{"compound": "CoSi on Si(001), with segregated N", "method": "DFT (r2SCAN)", "interface energy per unit area [J m⁻²]": 1.28}
{"compound": "Pm-3n Nb3Te(110) on I-42d CuInTe2(110)", "method": "r²SCAN+rVV10 with HSE06 band edges", "remark": "this method failed a lab check: a barrier's change between two metals on one substrate", "Schottky barrier to the conduction band [eV]": 0.51, "Schottky barrier to the valence band [eV]": 0.33}
{"compound": "P3_221 SiO2(10-10)/P4_2/mnm MoO2(100)", "method": "r²SCAN+rVV10", "remark": "this method missed its lab check", "ion-clamped dielectric constant of the film perpendicular to its plane": 2.43}
{"compound": "SnTe", "space_group": "Fm-3m", "observed": "band gap = 0.18 eV (NaCl type, at L)", "method": "dielectric-dependent hybrid r²SCAN", "computed E_g (with SOC) [eV]": 0.23}
{"compound": "RhGa on F-terminated diamond(111)", "method": "r²SCAN with HSE06 band edges", "remark": "this method failed its lab check", "Schottky barrier to the conduction band [eV]": 0.84, "Schottky barrier to the valence band [eV]": 4.46}
{"compound": "I4_1/a CaZnF4(001)/Cmcm Ta3N5(110)", "method": "r²SCAN+rVV10 with HSE06 band edges", "VBO (CaZnF4 relative to Ta3N5) [eV]": -4.58, "CBO (CaZnF4 relative to Ta3N5) [eV]": 1.01}
{"compound": "P4/mmm FeNi(001)/I4/mmm Ba2ZnN2(001)", "method": "r²SCAN+rVV10", "shortest interatomic distance across the interface [Å]": 3.08, "interfacial dipole energy [eV]": 2.79}
{"compound": "R-3m RbTbS2(0001) on Cmcm InPO4(010)", "method": "r²SCAN+rVV10", "work of separation [J m⁻²]": 0.53, "shortest interatomic distance across the interface [Å]": 2.83, "interfacial dipole energy [eV]": -4.00}
{"compound": "CuAu(101) on BeO(10−10) (wurtzite structure)", "method": "r²SCAN+rVV10 with HSE06 band edges", "Schottky barrier to the conduction band [eV]": 5.62}
{"compound": "VP on c-BN(110)", "method": "r²SCAN with HSE06 band edges", "remark": "this method failed its lab check", "Schottky barrier to the conduction band [eV]": 3.07, "Schottky barrier to the valence band [eV]": 2.71}
{"compound": "Ti3La deposited on SiO2", "method": "r²SCAN with HSE06 band edges", "remark": "a learned potential made the glass; doubtful", "Schottky barrier to the valence band [eV]": 6.057}
{"compound": "monolayer h-BN on Ti(0001)", "method": "r²SCAN+rVV10", "work per unit area to rigidly separate the interface [J m⁻²]": 1.672, "sheet-to-surface distance [Å]": 2.154, "work function Φ of the contact [eV]": 4.703, "vacuum level with the sheet relative to that without it [eV]": -1.485}
{"compound": "Pnma YF3(010)/Fm-3m TiN(100)", "method": "r²SCAN+rVV10", "remark": "an idealized interface; this method failed its lab check", "inverse interface capacitance 1/C_i (ions frozen) [m²/F]": 1.2, "EOT increase with ions held fixed [Å]": 0.4}
{"compound": "Zn0.9375Mg0.0625S0.9375Te0.0625/ZnMgSe (Zn fraction 0.9375) on a (001) ZnSe substrate", "method": "HSE06 + SOC", "CBO (Zn0.9375Mg0.0625Se relative to Zn0.9375Mg0.0625S0.9375Te0.0625) [eV]": -0.169, "VBO (Zn0.9375Mg0.0625S0.9375Te0.0625 relative to Zn0.9375Mg0.0625Se) [eV]": -0.160, "computed band gap of Zn0.9375Mg0.0625S0.9375Te0.0625 [eV]": 2.699, "computed band gap of Zn0.9375Mg0.0625Se [eV]": 2.371}
{"compound": "Pnma PtSi(101)/P-3m1 Ge2As2Te5(0001)", "method": "r²SCAN+rVV10", "remark": "this method failed a lab check: work of separation", "work of separation [J m⁻²]": 0.98}
{"compound": "β-Al1.5In0.5O3/β-Al0.75Ga1.25O3 on β-Ga2O3(−201)", "method": "a dielectric-dependent hybrid + SOC", "remark": "this method failed a lab check: barrier for holes", "VBO (β-Al1.5In0.5O3 relative to β-Al0.75Ga1.25O3) [eV]": 0.041}
{"compound": "crystalline WZrN2 deposited on ZrO2, with 7 O/nm² at the interface", "method": "r²SCAN with HSE06 band edges", "remark": "a learned potential made the glass; doubtful", "Schottky barrier to the valence band [eV]": 3.442}
{"compound": "Ia-3 Sc2O3(110) on Ia-3 In2O3(110)", "method": "r²SCAN+rVV10", "work of separation [J m⁻²]": 3.03, "shortest interatomic distance across the interface [Å]": 2.08, "interfacial dipole energy [eV]": -0.79}
{"compound": "R-3m RbSmSe2(10-14)/I-43m Li3NbO4(110)", "method": "r²SCAN+rVV10", "work of separation [J m⁻²]": 0.61, "shortest interatomic distance across the interface [Å]": 2.33, "interfacial dipole energy [eV]": 0.11}
{"compound": "Sm on CdS(0001)", "method": "r²SCAN with HSE06 band edges", "remark": "this method failed a lab check: a barrier's change between two contacts on one III–V crystal; this method failed a lab check: a barrier's change between two nitrides or other such compounds on Si or Ge; 4f levels left out", "Schottky barrier to the conduction band [eV]": -0.17, "Schottky barrier to the valence band [eV]": 2.33}
{"compound": "CuNi deposited on SiO2", "method": "r²SCAN with HSE06 band edges", "remark": "a learned potential made the glass; doubtful", "Schottky barrier to the valence band [eV]": 5.054}
{"compound": "VPt on 3C-SiC(110)", "method": "DFT (r2SCAN)", "interface energy per unit area [J m⁻²]": 2.18}
{"compound": "P63/mmc MoSe2(0001) on F-43m BN(110)", "method": "r²SCAN+rVV10 with HSE06 band edges", "VBO (MoSe2 relative to BN) [eV]": 2.68, "CBO (MoSe2 relative to BN) [eV]": -1.71}
{"compound": "crystalline Mo3ZrN4 deposited on Al2O3, with 4.5 O/nm² at the interface", "method": "DFT (r2SCAN)", "remark": "a learned potential made the glass; this method failed its lab check", "effective work function of the metal on the dielectric [eV]": 5.490}
{"compound": "P4_2/mnm MoO2(001)/Fm-3m YN(100) Schottky contact", "method": "r²SCAN+rVV10 with HSE06 band edges", "remark": "this method failed a lab check: a barrier's change between two metals on one substrate", "Schottky barrier to the conduction band [eV]": 0.05, "Schottky barrier to the valence band [eV]": 1.02}
{"compound": "Pm-3m LuPd(111)/Fm-3m K2SiF6(111)", "method": "r²SCAN+rVV10", "shortest interatomic distance across the interface [Å]": 2.77, "interfacial dipole energy [eV]": 1.53}
{"compound": "Al0.7P0.3O1.31N0.33 on a GaN substrate", "method": "r²SCAN with hybrid band edges", "remark": "a learned potential made the glass; this method failed a lab check: barrier for electrons", "conduction-band offset ΔE_c (barrier for electrons) [eV]": 3.023}
{"compound": "Ni in Pt at 400 K", "method": "DFT (r2SCAN)", "segregation free energy at grain boundaries (ΔF_seg) [eV]": -0.047, "ΔE_seg (deepest site) [eV]": -0.149, "volume change per solute atom [Å³]": -3.581}
{"compound": "P-31m BaSb2O6(10-12)/I4/mmm Ba4Sb2O(001)", "method": "r²SCAN+rVV10", "work of separation [J m⁻²]": 1.56, "shortest interatomic distance across the interface [Å]": 2.51, "interfacial dipole energy [eV]": 1.53}
{"compound": "I4/mcm CoSn2(110)/P6/mmm SrPd5(10-10)", "method": "r²SCAN+rVV10", "work of separation [J m⁻²]": 3.44, "shortest interatomic distance across the interface [Å]": 2.52, "Φ(CoSn2) − Φ(SrPd5) [eV]": -0.98}
{"compound": "R-3c NdAlO3(0001)/P6_3/mmc MoS2(0001)", "method": "r²SCAN+rVV10 with HSE06 band edges", "remark": "4f levels left out", "VBO (NdAlO3 relative to MoS2) [eV]": -1.81, "CBO (NdAlO3 relative to MoS2) [eV]": 2.42}
{"compound": "amorphous Ta0.7In0.3O2.2 on 4H-SiC", "method": "DFT (r2SCAN)", "remark": "a learned potential made the glass", "density of the dielectric [g/cm3]": 6.714, "insulator's high-frequency relative permittivity ε_∞": 3.794}